The (101) facet of N2SeS2O2 (#15) was studied in r²SCAN+rVV10, where its specific surface energy equals 0.14 J m⁻².

The (10-11) surface of Ba2BiIrO6 (R-3) was studied in DFT-r2SCAN, where its specific surface energy equals 0.58 J m⁻².